compound & case & theory & remark & result \\
\hline
β-Si3N4(0001) with 6.0 OH and 6.0 NH per nm², carrying the product of Mo(CO)6 → Mo(CO)5* + CO & reaction Mo(CO)5* + H2 → Mo(CO)5(H2) (which leaves the surface), A = 1.50 nm², P = 10 Pa & transition-state theory on optB88-vdW//r²SCAN+rVV10 & not checked against measurements; the saddle may be that of another motion; the slab has a lower form & Arrhenius activation energy for reaction from the adsorbed state (250 °C) 0.66 eV; log10(k/s⁻¹) from the adsorbed state at 250 °C 6.4; log10(k_rev/s⁻¹) at 250 °C 8.9; log10 of the reactive sticking coefficient at 250 °C -6.5 \\
bare Ru(0001) & reaction Si(nPr)(OMe)3 → C6H15O3Si* + H* (by C-H scission; Si(nPr)(OMe)3 = trimethoxy(propyl)silane), 1.01 nm² cell, gas at 10 Pa & transition-state theory on rev-vdW-DF2//r²SCAN+rVV10 & this method missed its lab check on sticking probabilities; with estimated vibrations & Arrhenius activation energy for reaction from the adsorbed state (250 °C) 0.37 eV; log10(k/s⁻¹) from the adsorbed state at 250 °C 7.4; log10(k_rev/s⁻¹) at 250 °C 3.7; log10 of the reactive sticking coefficient at 250 °C -0.2 \\
amorphous Al2O3 with 7.2 OH/nm² & reaction [C2H5O]* + Mo(CO)6 → [C2H5O]Mo(CO)5* + CO at a full inhibitor layer of ethanol (bound by EtOH + OH* → C2H5O* + H2O; 5.4 per nm²), A = 1.11 nm², P = 10 Pa & transition-state theory on rev-vdW-DF2//r²SCAN+rVV10 & not checked against measurements; one patch of a glass that a learned potential made; the slab has a lower form; with estimated vibrations & Arrhenius activation energy for reaction from the adsorbed state (250 °C) 1.91 eV; log10(k/s⁻¹) from the adsorbed state at 250 °C -6.1; log10(k_rev/s⁻¹) at 250 °C 12.3; log10 of the reactive sticking coefficient at 250 °C -19.0 \\
amorphous SiO2 with 4.1 OH per nm² & reaction O-H* + Ru(EtCp)2 → O-Ru(EtCp)* + EtCpH (Ru(EtCp)2 = bis(ethylcyclopentadienyl)ruthenium) at a full inhibitor layer of bis(dimethylamino)dimethylsilane (bound by SiMe2(NMe2)2 + H* → SiC4H12N* + C2H7N; 2.1 per nm²), less one molecule per cell,, 1.45 nm² cell, gas at 10 Pa & transition-state theory on rev-vdW-DF2//r²SCAN+rVV10 & not checked against measurements; one patch of a glass that a learned potential made; the reference layer relaxed to a lower form; the slab has a lower form; with estimated vibrations & Arrhenius activation energy for reaction from the adsorbed state (250 °C) 2.19 eV; log10(k/s⁻¹) from the adsorbed state at 250 °C -10.1; log10(k_rev/s⁻¹) at 250 °C 7.2; Arrhenius-form activation energy for release of the gaseous product from the surface at 250 °C 1.33 eV; log10 of the desorption rate constant of the gaseous product in s⁻¹ at 250 °C 5.0; log10 of the reactive sticking coefficient at 250 °C -23.2 \\
bare Cu(111) slab & reaction RuO4 → RuO3* + O* at a full inhibitor layer of HCOOH (bound by HCOOH → CHO2* + ½ H2; 6.7 per nm²), less one molecule per cell,, A = 1.48 nm², P = 10 Pa & transition-state theory on rev-vdW-DF2//r²SCAN+rVV10 & not checked against measurements; from a constrained structure, not a true saddle; its electronic state is in doubt; the inhibitors move aside, over an unknown barrier; with estimated vibrations & Arrhenius activation energy for reaction from the adsorbed state (250 °C) 0.99 eV; log10(k/s⁻¹) from the adsorbed state at 250 °C 3.6; log10(k_rev/s⁻¹) at 250 °C 3.3; log10(forward TOF / s⁻¹) at 250 °C, without the back reaction 3.5 \\
amorphous HfO2 with 6.7 OH/nm² & reaction Hf(NEtMe)4 → HfC12H32N4(H)* (in which the surface's O-H bond parts, with what it took from the surface in brackets; Hf(NEtMe)4 = tetrakis(ethylmethylamido)hafnium) at a full inhibitor layer of trimethoxy(propyl)silane (bound by Si(nPr)(OMe)3 + H* → SiC5H13O2* + CH4O; 2.5 per nm²), A = 1.19 nm², P = 10 Pa & transition-state theory on optB88-vdW//r²SCAN+rVV10 & not checked against measurements; an unconfirmed saddle; one patch of a glass that a learned potential made; with estimated vibrations & Arrhenius activation energy for reaction from the adsorbed state (250 °C) 1.97 eV; log10(k/s⁻¹) from the adsorbed state at 250 °C -9.6; log10(forward TOF / s⁻¹) at 250 °C, without the back reaction -16.9 \\
O-terminated TiN(111) with 1 ML O on the sites of the next N layer and H on 1/3 of the O atoms & reaction O-H* + HfI4 → O-HfI3* + HI, A = 0.93 nm², P = 10 Pa & transition-state theory on r²SCAN+rVV10 & this method missed its lab check on sticking probabilities & Arrhenius activation energy for reaction from the adsorbed state (250 °C) 0.58 eV; log10 of the pre-exponential factor for the reaction from the adsorbed state in s⁻¹ at 250 °C 12.2; log10(k/s⁻¹) from the adsorbed state at 250 °C 6.7; log10(k_rev/s⁻¹) at 250 °C 8.1; log10 of the reactive sticking coefficient at 250 °C 0.0 \\
bare Mo(110) slab & reaction C5H14NSi* + H2O → SiMe3(NMe2) + OH* at a full inhibitor layer of (dimethylamino)trimethylsilane (bound by SiMe3(NMe2) → SiC5H14N* + ½ H2; 2.0 per nm²), A = 1.54 nm², P = 10 Pa & transition-state theory on optB88-vdW//r²SCAN+rVV10 & r2SCAN+rVV10 missed its lab check on layers' densities and losses; includes a rearrangement of the surface & Arrhenius activation energy for reaction from the adsorbed state (250 °C) 0.35 eV; log10(k/s⁻¹) from the adsorbed state at 250 °C 9.3 \\
bare W(110) slab & reaction Mo(MeCp)(CO)2(NO) → O* + C8H7MoNO2* (Mo(MeCp)(CO)2(NO) = dicarbonyl(methylcyclopentadienyl)(nitrosyl)molybdenum) at a full inhibitor layer of aniline (bound by aniline → C6H6N* + ½ H2; 2.0 per nm²), less one molecule per cell,, A = 1.48 nm², P = 10 Pa & transition-state theory on r²SCAN+rVV10 & not checked against measurements; with estimated vibrations & Arrhenius activation energy for reaction from the adsorbed state (250 °C) 0.62 eV; log10 of the pre-exponential factor for the reaction from the adsorbed state in s⁻¹ at 250 °C 13.1; log10(k/s⁻¹) from the adsorbed state at 250 °C 7.1; log10(k_rev/s⁻¹) at 250 °C -21.0; log10 of the reactive sticking coefficient at 250 °C 0.0 \\